{"formula": "Ti2S2Te", "sg": "I4_1md, #109", "case": "at the lattice parameters of Ga2S2Te", "xc": "PBE", "magnetization M [μ_B/atom]": 0.38}
{"formula": "Hf2MoNbO8 (hafnium molybdenum niobium oxide)", "sg": "Amm2, #38", "xc": "PW91", "magnetization M [μ_B/atom]": 0.14}
{"formula": "MnVAs2 (manganese vanadium arsenide)", "sg": "P-3m1, #164", "xc": "LAK", "magnetization M [μ_B/atom]": 1.07}
{"formula": "Mn-Co-Pd-Ni compound MnCoPdNi", "sg": "Pmm2, #25", "case": "ε_biax = +1% in the (010) plane", "xc": "PBE", "magnetization M [μ_B/atom]": 1.61}
{"formula": "KCu3VS4 (potassium copper vanadium sulfide)", "sg": "P-43m, #215", "xc": "revPBE", "magnetization M [μ_B/atom]": 0.11}
{"formula": "FeSe (iron(II) selenide)", "sg": "P6_3/mmc, #194", "case": "+1.5% strain along [1-100], no Poisson relaxation", "xc": "PBEsol", "magnetization M [μ_B/atom]": 0.94}
{"formula": "Cs2Cu3VF12 (cesium copper vanadium fluoride)", "sg": "C2/m, #12", "xc": "r²SCAN", "magnetization M [μ_B/atom]": 0.00}
{"formula": "PbO-type iron(II) telluride", "xc": "r2SCAN+rVV10", "magnetization M [μ_B/atom]": 1.23}
{"formula": "Gd-Ir compound GdIr3", "sg": "Pm-3m, #221", "xc": "PBEsol+U", "magnetization M [μ_B/atom]": 1.74}
{"formula": "Mn2Ta2O7", "sg": "Fd-3m", "xc": "PBEsol", "remark": "not the ground state", "magnetization M [μ_B/atom]": 0.91}
{"formula": "Ba2SnRuO6", "sg": "P4/mmm", "xc": "r2SCAN+rVV10", "magnetization M [μ_B/atom]": 0.22}
{"formula": "VNbS4 (vanadium niobium sulfide)", "case": "nanosheet, uniaxially strained by +2% along a shortest lattice vector", "xc": "WC", "magnetization M [μ_B/atom]": 0.25}